According to ωB97M-V/SMD//B3LYP-D4, the aqueous cleavage of the Si-N bond of Si(OH)3-NH2 (a cluster model of silicon nitride) by HF2⁻ (4 further explicit waters, etchant at 1 mol/L, associative path) (remark: this method missed its lab check) has a relative Gibbs energy of the pre-reactive complex (25 °C, separated reactants as zero) of 4.5 kJ mol⁻¹, a G_rel of the 1st TS (forming Si–F bond, 25 °C, zero at separated reactants) of 23.8 kJ mol⁻¹, a ΔG(INT) vs. separated reactants (adduct, 25 °C) of -33.1 kJ mol⁻¹, a free energy of the second transition state (Si–N bond breaking) relative to the isolated reactants at 25 °C of -17.5 kJ mol⁻¹ and a ΔG_PC relative to isolated reactants (T = 25 °C) of -33.5 kJ mol⁻¹. According to DLPNO-CCSD(T)/CBS//B3LYP-D4 plus ωB97M-V/SMD solvation, aqueous-phase acidic Si–Br hydrolysis with H3O⁺ in a Si(SiH3)3–Br cluster representing silicon after halogen etching (no further explicit waters, etchant at 1 mol/L, direct path with no adduct) (remark: this method missed its lab check; with so few waters the separated reactants lie too high, so the etchant seems too reactive) has a relative Gibbs energy of the pre-reactive complex (25 °C, separated reactants as zero) of 31.8 kJ mol⁻¹, a Gibbs energy at 25 °C of the activated complex (forming Si···O, breaking Si···Br, transfer of H) minus that of the isolated reactants of 213.5 kJ mol⁻¹ and a ΔG_PC relative to isolated reactants (T = 25 °C) of 79.6 kJ mol⁻¹. According to ωB97M-V/C-PCM//B3LYP-D4, the aqueous cleavage of the Ti-O bond of Ti(OH)F2-OTi(OH)3 (a cluster model of TiO2) by water (3 further explicit waters, in pure water, hydrolysis) (remark: this method missed its lab check; includes the metal's uptake of water; the metal may hold too few waters; forms with a further bridge, which can be much lower, were left out) has a relative Gibbs energy of the pre-reactive complex (25 °C, separated reactants as zero) of -41.7 kJ mol⁻¹, a Gibbs free energy of activation for Ti–O bond cleavage at 25 °C relative to the separated reactants of 18.9 kJ mol⁻¹ and a ΔG_PC relative to isolated reactants (T = 25 °C) of -13.4 kJ mol⁻¹. According to ωB97M-V/C-PCM//B3LYP-D4, the aqueous cleavage of the Ga-P bond of Ga(OH)2(H2O)-PH2 (a cluster model of GaP) by H3PO4 (4 further explicit waters, etchant at 1 mol/L, a path on which the metal first binds the new group) (remark: this method missed its lab check; includes the metal's uptake of water; the metal may hold too few waters) has a relative Gibbs energy of the pre-reactive complex (25 °C, separated reactants as zero) of -28.4 kJ mol⁻¹, a G_rel of the 1st TS (forming Ga–O bond, 25 °C, zero at separated reactants) of -0.5 kJ mol⁻¹, a relative free energy ΔG of IM1 at 25 °C (bond still intact, new ligand other than water at the metal centre, separated reactants taken as zero) of -43.9 kJ mol⁻¹, a TS2 free energy referenced to the free reactants (H-transfer step, T = 25 °C) of 25.9 kJ mol⁻¹, a G_rel of intermediate 2 after coordination of a new non-water ligand to the metal and before bond cleavage (25 °C, reference: separated reactants) of -2.4 kJ mol⁻¹ and a ΔG_PC relative to isolated reactants (T = 25 °C) of -36.9 kJ mol⁻¹. According to ωB97M-V/SMD//B3LYP-D4, the Si-N cleavage reaction in the SiN_x wet etch by aqueous H3PO4 (model cluster Si(OH)3-N(SiH3)2) (3 further explicit waters, etchant at 1 mol/L, associative path) (remark: this method missed its lab check) has a relative Gibbs energy of the pre-reactive complex (25 °C, separated reactants as zero) of 15.6 kJ mol⁻¹. According to ωB97M-V/SMD//B3LYP-D4, the reaction of HF with Zr(OH)3–OZr(OH)3 (model compound for ZrO2) that cleaves the Zr–O linkage in aqueous solution (1 further explicit water, etchant at 1 mol/L, a path on which the metal first binds the new group) (remark: this method missed its lab check; includes the metal's uptake of water; the metal may hold too few waters; forms with a further bridge, which can be much lower, were left out) has a relative Gibbs energy of the pre-reactive complex (25 °C, separated reactants as zero) of -16.0 kJ mol⁻¹, a Gibbs free energy of the first transition state (Zr-F bond formation and H transfer) relative to the separated reactants at 25 °C of -11.1 kJ mol⁻¹, a relative free energy ΔG of IM1 at 25 °C (bond still intact, new ligand other than water at the metal centre, separated reactants taken as zero) of -78.6 kJ mol⁻¹, a TS2 free energy referenced to the free reactants (H-transfer step, T = 25 °C) of -23.3 kJ mol⁻¹, a G_rel of intermediate 2 after coordination of a new non-water ligand to the metal and before bond cleavage (25 °C, reference: separated reactants) of -71.3 kJ mol⁻¹ and a ΔG_PC relative to isolated reactants (T = 25 °C) of -31.5 kJ mol⁻¹. At the PBE0-D3(BJ)/SMD//B3LYP-D4 level, the aqueous oxidation of the Si-Si bond of Si(OH)3-SiH2F (a cluster model of silicon) by peracetic acid (3 further explicit waters, etchant at 1 mol/L, multistep oxidation) (remark: this method missed its lab check) shows a relative Gibbs energy of the pre-reactive complex (25 °C, separated reactants as zero) of 15.2 kJ mol⁻¹, a Gibbs energy change on forming the intermediate (bond not yet broken) from the isolated reactants at 25 °C of 26.0 kJ mol⁻¹, a Gibbs energy at 25 °C of the 2nd TS (forming bond Si–O, breaking bonds Si–Si and O–O) minus that of the separated reactants of 47.6 kJ mol⁻¹ and a ΔG_PC relative to isolated reactants (T = 25 °C) of -547.9 kJ mol⁻¹. At the PBE0-D3(BJ)/SMD//B3LYP-D4 level, the aqueous cleavage of the Si-N bond of Si(SiH3)3-NHSiH3 (a cluster model of silicon-rich nitride) by HF (3 further explicit waters, etchant at 1 mol/L, associative path) (remark: this method missed its lab check) shows a relative Gibbs energy of the pre-reactive complex (25 °C, separated reactants as zero) of 23.4 kJ mol⁻¹, a G_rel of the 1st TS (forming Si–F bond, 25 °C, zero at separated reactants) of 62.8 kJ mol⁻¹, a ΔG(INT) vs. separated reactants (adduct, 25 °C) of 15.5 kJ mol⁻¹ and a ΔG_PC relative to isolated reactants (T = 25 °C) of 2.1 kJ mol⁻¹. At the ωB97M-V/SMD//B3LYP-D4 level, the reaction of neutral HF with Si(OH)3-C6H5 in water that breaks the Si-C bond (cluster model of an as-made or post-plasma low-k film) (3 further explicit waters, etchant at 1 mol/L, direct path with no adduct) (remark: this method missed its lab check) shows a relative Gibbs energy of the pre-reactive complex (25 °C, separated reactants as zero) of 13.2 kJ mol⁻¹, a free energy ΔG at 25 °C of the first activated complex, for transfer of H, taking the separated reactants as zero of 126.1 kJ mol⁻¹, a Gibbs energy change on forming the intermediate (bond not yet broken) from the isolated reactants at 25 °C of 99.4 kJ mol⁻¹, a Gibbs energy of the second transition state relative to the separated reactants (Si-F forms and Si-C breaks, 25 °C) of 120.5 kJ/mol and a ΔG_PC relative to isolated reactants (T = 25 °C) of -100.6 kJ mol⁻¹. According to PBE0-D3(BJ)/SMD//B3LYP-D4, silicon–hydrogen bond cleavage by the NH2O⁻ ion in water for silicon modeled as a SiH2(SiH3)-H cluster (3 further explicit waters, etchant at 1 mol/L, associative path) (remark: this method missed its lab check) has a relative Gibbs energy of the pre-reactive complex (25 °C, separated reactants as zero) of 23.9 kJ mol⁻¹, a G_rel of the 1st TS (forming Si–O bond, 25 °C, zero at separated reactants) of 32.5 kJ mol⁻¹, a ΔG(INT) vs. separated reactants (adduct, 25 °C) of 10.5 kJ mol⁻¹, a free energy of the second transition state (Si–H bond breaking and hydrogen transfer) with respect to the isolated reactants at 25 °C of 65.4 kJ mol⁻¹ and a ΔG_PC relative to isolated reactants (T = 25 °C) of -42.8 kJ mol⁻¹. At the LC-ωPBE-D3(BJ)/SMD//B3LYP-D4 level, H3O⁺-assisted hydrolysis of SiF3–NHSi(CH3)3 (a cluster mimicking SiCN) at the Si–N bond in water (3 further explicit waters, etchant at 1 mol/L, associative path) (remark: this method missed its lab check; probably too high, as the hydronium must stay beside the bond) shows a relative Gibbs energy of the pre-reactive complex (25 °C, separated reactants as zero) of 35.0 kJ mol⁻¹, a G_rel of the 1st intermediate (adduct, T = 25 °C, referenced to separated reactants) of 53.6 kJ mol⁻¹, a Gibbs free energy change from the separated reactants to the second intermediate, an adduct, at 25 °C of 0.9 kJ mol⁻¹, a G_rel of the 3rd TS (H transfer, T = 25 °C, zero at separated reactants) of 8.5 kJ mol⁻¹, a free energy of adduct intermediate IM3 with respect to the isolated reactants at 25 °C of -8.0 kJ mol⁻¹ and a Gibbs free energy of TS4 (Si–N cleavage and H transfer) relative to the separated reactants at 25 °C of 41.5 kJ mol⁻¹. According to LC-ωPBE-D3(BJ)/SMD//B3LYP-D4, the Ge–O bond-breaking reaction in the etching of GeO2 by aqueous HF2⁻ with NH4⁺, modeled by the Ge(OH)3-OGe(OH)3 cluster (3 further explicit waters, etchant at 1 mol/L, its parts already together, associative path) (remark: this method missed its lab check) has a relative Gibbs energy of the pre-reactive complex (25 °C, separated reactants as zero) of 5.3 kJ mol⁻¹. At the ωB97M-V/C-PCM//B3LYP-D4 level, rupture of the Al-N linkage in the AlCl2(H2O)-NHAl(OH)2(H2O) cluster (a model of AlN) by H2O2 with its O-O bond intact, in water (3 further explicit waters, etchant at 1 mol/L, a path on which the metal first binds the new group) (remark: this method missed its lab check; includes the metal's uptake of water; the metal may hold too few waters; forms with a further bridge, which can be much lower, were left out) shows a relative Gibbs energy of the pre-reactive complex (25 °C, separated reactants as zero) of -29.8 kJ mol⁻¹, a Gibbs free energy of the first transition state (Al-O bond formation and H transfer) relative to the separated reactants at 25 °C of 3.6 kJ mol⁻¹, a G(intermediate) − G(separated reactants) at 25 °C (bond intact, new non-aqua ligand on the metal) of -9.1 kJ mol⁻¹, a free energy of the second transition state (Al–N bond breaking) relative to the isolated reactants at 25 °C of 45.4 kJ mol⁻¹ and a ΔG_PC relative to isolated reactants (T = 25 °C) of -65.8 kJ mol⁻¹. At the r2SCAN-D4/SMD//B3LYP-D4 level, the wet-etch step in which aqueous OH⁻ breaks the Si-Ge bond of the SiGe cluster model Si(OH)F2-GeH3 (3 further explicit waters, etchant at 1 mol/L, associative path) (remark: this method missed its lab check) shows a relative Gibbs energy of the pre-reactive complex (25 °C, separated reactants as zero) of -35.9 kJ mol⁻¹, a ΔG‡(TS1) relative to separated reactants (Si–O formation + 2 H transfers, 25 °C) of 7.4 kJ mol⁻¹, a G_rel of the 1st intermediate (adduct, T = 25 °C, referenced to separated reactants) of -51.5 kJ mol⁻¹, a free energy of the second transition state (Si–Ge bond breaking) relative to the isolated reactants at 25 °C of -23.2 kJ mol⁻¹, a Gibbs free energy of the second intermediate (bond cleaved, new group on the central atom) relative to the separated reactants at 25 °C of -56.0 kJ mol⁻¹ and a G_rel of the 3rd TS (H transfer, T = 25 °C, zero at separated reactants) of -58.0 kJ mol⁻¹. According to r2SCAN-D4/SMD//B3LYP-D4, oxidation of the Ge-Ge bond of cluster-model germanium, GeH(GeH3)2-GeH3, by H2O2 with added F⁻ in water (3 further explicit waters, etchant at 1 mol/L, its parts already together, one-step oxidation) (remark: this method missed its lab check) has a relative Gibbs energy of the pre-reactive complex (25 °C, separated reactants as zero) of 20.0 kJ mol⁻¹, a relative Gibbs energy of the TS referenced to separated reactants (2 Ge-O bonds formed, Ge-Ge bond broken, O-O bond broken, H transferred, 25 °C) of 122.8 kJ mol⁻¹ and a ΔG_PC relative to isolated reactants (T = 25 °C) of -305.4 kJ mol⁻¹. According to LC-ωPBE-D3(BJ)/SMD//B3LYP-D4, the aqueous-phase H2O2 oxidation of the SiH2(SiH3)-SiH3 cluster model of Si at its Si-Si bond (4 further explicit waters, etchant at 1 mol/L, multistep oxidation) (remark: this method missed its lab check) has a relative Gibbs energy of the pre-reactive complex (25 °C, separated reactants as zero) of 27.5 kJ mol⁻¹, a Gibbs energy change on forming the intermediate (bond not yet broken) from the isolated reactants at 25 °C of 94.8 kJ mol⁻¹, a Gibbs energy at 25 °C of the 2nd TS (forming bond Si–O, breaking bonds Si–Si and O–O) minus that of the separated reactants of 134.5 kJ mol⁻¹ and a ΔG_PC relative to isolated reactants (T = 25 °C) of -460.8 kJ mol⁻¹. At the LC-ωPBE-D3(BJ)/SMD//B3LYP-D4 level, the aqueous etching reaction in which HF acts with HCl to split the Si–N bond of Si(NH2)2(OH)-NH2 (a model cluster for Si3N4) (3 further explicit waters, etchant at 1 mol/L, its parts already together, associative path) (remark: this method missed its lab check) shows a relative Gibbs energy of the pre-reactive complex (25 °C, separated reactants as zero) of -38.7 kJ mol⁻¹, a G_rel of the 1st TS (forming Si–O bond, 25 °C, zero at separated reactants) of -29.1 kJ mol⁻¹, a G_rel of the 1st intermediate (adduct, T = 25 °C, referenced to separated reactants) of -64.0 kJ mol⁻¹, a Gibbs free energy change from the isolated reactants to the second transition state (involving 2 H transfers) at 25 °C of -47.7 kJ mol⁻¹, a Gibbs free energy change from the separated reactants to the second intermediate, an adduct, at 25 °C of -99.0 kJ mol⁻¹ and a Gibbs free energy of TS3 (2 H transfers) relative to the separated reactants at 25 °C of -84.1 kJ mol⁻¹. At the ωB97M-V/C-PCM//B3LYP-D4 level, GaCl2(H2O)–NHGa(OH)2(H2O) + H2O (aqueous Ga–N cleavage, GaN cluster model) (3 further explicit waters, in pure water, hydrolysis) (remark: this method missed its lab check; includes the metal's uptake of water; the metal may hold too few waters; forms with a further bridge, which can be much lower, were left out) shows a relative Gibbs energy of the pre-reactive complex (25 °C, separated reactants as zero) of 8.7 kJ mol⁻¹, a Gibbs free energy of activation for Ga–N bond cleavage at 25 °C relative to the separated reactants of 32.7 kJ mol⁻¹ and a ΔG_PC relative to isolated reactants (T = 25 °C) of -24.0 kJ mol⁻¹. At the LC-ωPBE-D3(BJ)/SMD//B3LYP-D4 level, Hf(OH)F2–OHf(OH)3 + H2O (aqueous Hf–O cleavage, HfO2 cluster model) (3 further explicit waters, in pure water, hydrolysis) (remark: this method missed its lab check; includes the metal's uptake of water; the metal may hold too few waters; forms with a further bridge, which can be much lower, were left out) shows a relative Gibbs energy of the pre-reactive complex (25 °C, separated reactants as zero) of -130.1 kJ mol⁻¹, a Gibbs free energy of activation for Hf–O bond cleavage at 25 °C relative to the separated reactants of -68.0 kJ mol⁻¹ and a ΔG_PC relative to isolated reactants (T = 25 °C) of -87.9 kJ mol⁻¹. According to LC-ωPBE-D3(BJ)/SMD//B3LYP-D4, Sn-O bond breaking by H2O2(aq), without O-O scission, in SnO2 modeled as a SnF3-OSn(OH)3 cluster (3 further explicit waters, etchant at 1 mol/L, a path on which the metal first binds the new group) (remark: this method missed its lab check; includes the metal's uptake of water; the metal may hold too few waters; forms with a further bridge, which can be much lower, were left out) has a relative Gibbs energy of the pre-reactive complex (25 °C, separated reactants as zero) of -136.5 kJ mol⁻¹, a G_rel of the 1st TS (forming Sn–O bond, 25 °C, zero at separated reactants) of -91.6 kJ mol⁻¹, a relative free energy ΔG of IM1 at 25 °C (bond still intact, new ligand other than water at the metal centre, separated reactants taken as zero) of -117.7 kJ mol⁻¹, a Gibbs free energy change from the isolated reactants to the second transition state (involving 2 H transfers) at 25 °C of -88.3 kJ mol⁻¹, a G_rel of intermediate 2 after coordination of a new non-water ligand to the metal and before bond cleavage (25 °C, reference: separated reactants) of -142.6 kJ mol⁻¹ and a relative Gibbs energy of TS3 (Sn-O scission, 25 °C, separated reactants = 0) of -87.2 kJ mol⁻¹. At the r2SCAN-D4/SMD//B3LYP-D4 level, the reaction of HCl with In(OH)2(H2O)–PH2 (model compound for InP) that cleaves the In–P linkage in aqueous solution (3 further explicit waters, etchant at 1 mol/L, its parts already together, a path on which the metal first binds the new group) (remark: this method missed its lab check; includes the metal's uptake of water; the metal may hold too few waters) shows a relative Gibbs energy of the pre-reactive complex (25 °C, separated reactants as zero) of -55.5 kJ mol⁻¹ and a Gibbs energy at 25 °C of transition state 1 (In–Cl formation with In–O scission) with respect to the infinitely separated reactants of -39.0 kJ mol⁻¹. At the LC-ωPBE-D3(BJ)/SMD//B3LYP-D4 level, the reaction of H3PO4 with Ti(OH)2F–OTi(OH)3 (model compound for TiO2) that cleaves the Ti–O linkage in aqueous solution (3 further explicit waters, etchant at 1 mol/L, a path on which the metal first binds the new group) (remark: this method missed its lab check; includes the metal's uptake of water; the metal may hold too few waters; forms with a further bridge, which can be much lower, were left out) shows a relative Gibbs energy of the pre-reactive complex (25 °C, separated reactants as zero) of -28.1 kJ mol⁻¹, a G_rel of the 1st TS (forming Ti–O bond, 25 °C, zero at separated reactants) of -6.4 kJ mol⁻¹, a relative free energy ΔG of IM1 at 25 °C (bond still intact, new ligand other than water at the metal centre, separated reactants taken as zero) of -49.9 kJ mol⁻¹, a Gibbs free energy change from the isolated reactants to the second transition state (involving 2 H transfers) at 25 °C of -17.7 kJ mol⁻¹, a G_rel of intermediate 2 after coordination of a new non-water ligand to the metal and before bond cleavage (25 °C, reference: separated reactants) of -38.0 kJ mol⁻¹ and a ΔG_PC relative to isolated reactants (T = 25 °C) of -16.8 kJ mol⁻¹. At the ωB97M-V/SMD//B3LYP-D4 level, the oxidation of the Si–H bond in the SiGe cluster model SiH(GeH3)(OH)–H by H2O2 in aqueous solution (3 further explicit waters, etchant at 1 mol/L, multistep oxidation) (remark: this method missed its lab check) shows a relative Gibbs energy of the pre-reactive complex (25 °C, separated reactants as zero) of 23.8 kJ mol⁻¹, a ΔG(INT) vs. separated reactants (adduct, 25 °C) of 80.7 kJ mol⁻¹, a relative Gibbs energy of TS2 at 25 °C (forming H-O, breaking Si-H and O-O, transferring H, separated reactants = 0) of 127.3 kJ mol⁻¹ and a ΔG_PC relative to isolated reactants (T = 25 °C) of -428.0 kJ mol⁻¹. According to ωB97M-V/SMD//B3LYP-D4, Ge–Ge bond scission in the Ge model cluster Ge(OH)F2–GeH3 by F⁻(aq) (3 further explicit waters, etchant at 1 mol/L, associative path) (remark: this method missed its lab check) has a relative Gibbs energy of the pre-reactive complex (25 °C, separated reactants as zero) of 29.4 kJ mol⁻¹, a Gibbs energy of the first transition state relative to the separated reactants (Ge-F forms and Ge-O forms, 25 °C) of 87.6 kJ/mol, a G_rel of the 1st intermediate (adduct, T = 25 °C, referenced to separated reactants) of 35.1 kJ mol⁻¹, a ΔG‡ of TS2 (Ge–Ge scission, 25 °C) measured from the separated reactants of 139.5 kJ mol⁻¹, a Gibbs free energy of the second intermediate (bond cleaved, new group on the central atom) relative to the separated reactants at 25 °C of 121.2 kJ mol⁻¹ and a Gibbs free energy of TS3 (2 H transfers) relative to the separated reactants at 25 °C of 123.5 kJ mol⁻¹. According to r2SCAN-D4/SMD//B3LYP-D4, H2F3⁻-induced Si–O bond scission in Si(CH3)(OH)2–OSi(OH)3 (low-k OSG cluster model) in aqueous solution (3 further explicit waters, etchant at 1 mol/L, associative path) (remark: this method missed its lab check) has a relative Gibbs energy of the pre-reactive complex (25 °C, separated reactants as zero) of -12.3 kJ mol⁻¹, a ΔG‡(TS1) relative to separated reactants (Si–F formation + 2 H transfers, 25 °C) of 49.5 kJ mol⁻¹, a G_rel of the 1st intermediate (adduct, T = 25 °C, referenced to separated reactants) of 32.5 kJ mol⁻¹, a Gibbs free energy change from the separated reactants to the second intermediate, an adduct, at 25 °C of 30.7 kJ mol⁻¹, a relative Gibbs energy of TS3 (Si-O scission, 25 °C, separated reactants = 0) of 36.2 kJ mol⁻¹ and a ΔG_PC relative to isolated reactants (T = 25 °C) of -18.7 kJ mol⁻¹. According to PBE0-D3(BJ)/SMD//B3LYP-D4, B–F hydrolysis of [BF3-F]⁻ (aq, HF-assisted) (3 further explicit waters, etchant at 1 mol/L, direct path with no adduct) (remark: this method missed its lab check) has a relative Gibbs energy of the pre-reactive complex (25 °C, separated reactants as zero) of 26.5 kJ mol⁻¹, a ΔG‡ relative to separated reactants (B–O forming, B–F breaking, 3 H transfers, 25 °C) of 146.6 kJ mol⁻¹ and a ΔG_PC relative to isolated reactants (T = 25 °C) of 42.5 kJ mol⁻¹. According to LC-ωPBE-D3(BJ)/SMD//B3LYP-D4, the aqueous cleavage of the Zr-O bond of Zr(OH)2F-OZr(OH)3 (a cluster model of ZrO2) by HF with H3O⁺ (3 further explicit waters, etchant at 1 mol/L, its parts already together, a path on which the metal first binds the new group) (remark: this method missed its lab check; includes the metal's uptake of water; the metal may hold too few waters; forms with a further bridge, which can be much lower, were left out) has a relative Gibbs energy of the pre-reactive complex (25 °C, separated reactants as zero) of -137.8 kJ mol⁻¹, a Gibbs free energy change from the isolated reactants to the second transition state (involving 2 H transfers) at 25 °C of -133.0 kJ mol⁻¹ and a relative Gibbs energy of TS3 (Zr-O scission, 25 °C, separated reactants = 0) of -122.9 kJ mol⁻¹. At the r2SCAN-D4/SMD//B3LYP-D4 level, the aqueous oxidation of the Si-Si bond of SiH2F-SiH3 (a cluster model of silicon) by H2SO5 (3 further explicit waters, etchant at 1 mol/L, its parts already together, multistep oxidation) (remark: this method missed its lab check) shows a relative Gibbs energy of the pre-reactive complex (25 °C, separated reactants as zero) of 28.1 kJ mol⁻¹, a Gibbs free energy of the first transition state (Si-O bond formation and H transfer) relative to the separated reactants at 25 °C of 77.2 kJ mol⁻¹, a ΔG(INT) vs. separated reactants (adduct, 25 °C) of 60.1 kJ mol⁻¹, a Gibbs free energy of TS2 (Si–O bond formation, Si–Si and O–O bond cleavage, 2 H transfers) relative to the separated reactants at 25 °C of 49.4 kJ mol⁻¹ and a ΔG_PC relative to isolated reactants (T = 25 °C) of -494.5 kJ mol⁻¹. According to ωB97M-V/C-PCM//B3LYP-D4, the aqueous cleavage of the Si-O bond of Si(OH)2-O in the ring Si(OH)2O(SiH2O) (a cluster model of strained SiO2) by HO2⁻ (keeping its O-O bond) (3 further explicit waters, etchant at 1 mol/L, associative path) (remark: this method missed its lab check) has a relative Gibbs energy of the pre-reactive complex (25 °C, separated reactants as zero) of -32.4 kJ mol⁻¹, a G_rel of the 1st TS (forming Si–O bond, 25 °C, zero at separated reactants) of 3.4 kJ mol⁻¹, a ΔG(INT) vs. separated reactants (adduct, 25 °C) of -53.8 kJ mol⁻¹, a free energy of the second transition state (Si–O bond breaking) relative to the isolated reactants at 25 °C of -52.4 kJ mol⁻¹ and a ΔG_PC relative to isolated reactants (T = 25 °C) of -104.1 kJ mol⁻¹. At the ωB97M-V/SMD//B3LYP-D4 level, the aqueous-phase reaction of HF2⁻ with Si(SiH3)F2-SiH3 (Si cluster model) that breaks the Si-Si bond (4 further explicit waters, etchant at 1 mol/L, associative path) (remark: this method missed its lab check) shows a relative Gibbs energy of the pre-reactive complex (25 °C, separated reactants as zero) of 15.2 kJ mol⁻¹, a G_rel of the 1st intermediate (adduct, T = 25 °C, referenced to separated reactants) of -1.5 kJ mol⁻¹, a ΔG_TS2 (Si-F bond forming + H transfer, T = 25 °C, relative to the free reactants) of 26.1 kJ mol⁻¹, a Gibbs free energy change from the separated reactants to the second intermediate, an adduct, at 25 °C of 13.4 kJ mol⁻¹, a ΔG of the third saddle point relative to separated reactants, breaking of the Si-Si bond, 25 °C of 48.7 kJ mol⁻¹ and a Gibbs free energy change ΔG from the free reactants to the 3rd intermediate (bond broken, central atom bearing a new group) at 25 °C of 21.3 kJ mol⁻¹. At the LC-ωPBE-D3(BJ)/SMD//B3LYP-D4 level, the aqueous oxidation of the Si-H bond of Si(OSiH3)(SiH3)2-H (a cluster model of silicon's native oxide) by H2O2 with F⁻ (3 further explicit waters, etchant at 1 mol/L, its parts already together, multistep oxidation) (remark: this method missed its lab check) shows a relative Gibbs energy of the pre-reactive complex (25 °C, separated reactants as zero) of 27.9 kJ mol⁻¹, a ΔG‡(TS1) relative to separated reactants (Si–O formation + 2 H transfers, 25 °C) of 55.7 kJ mol⁻¹, a ΔG(INT) vs. separated reactants (adduct, 25 °C) of 43.9 kJ mol⁻¹, a relative Gibbs energy of TS2 at 25 °C (forming H-O, breaking Si-H and O-O, transferring H, separated reactants = 0) of 120.0 kJ mol⁻¹ and a ΔG_PC relative to isolated reactants (T = 25 °C) of -417.1 kJ mol⁻¹. According to ωB97M-V/C-PCM//B3LYP-D4, the combined attack of HF and H3O⁺ on a Sc(OH)2(H2O)-NHSc(OH)2(H2O) cluster representing ScN with Sc–N bond rupture in aqueous medium (3 further explicit waters, etchant at 1 mol/L, its parts already together, a path on which the metal first binds the new group) (remark: this method missed its lab check; includes the metal's uptake of water; the metal may hold too few waters; forms with a further bridge, which can be much lower, were left out) has a relative Gibbs energy of the pre-reactive complex (25 °C, separated reactants as zero) of -205.5 kJ mol⁻¹, a G_rel of the 1st TS (forming Sc–F bond, 25 °C, zero at separated reactants) of -169.4 kJ mol⁻¹, a G(intermediate) − G(separated reactants) at 25 °C (bond intact, new non-aqua ligand on the metal) of -241.5 kJ mol⁻¹, a Gibbs free energy ΔG at 25 °C of the second transition state, in which the Sc–N bond breaks and H is transferred, referenced to infinitely separated reactants of -183.7 kJ mol⁻¹ and a ΔG_PC relative to isolated reactants (T = 25 °C) of -314.4 kJ mol⁻¹.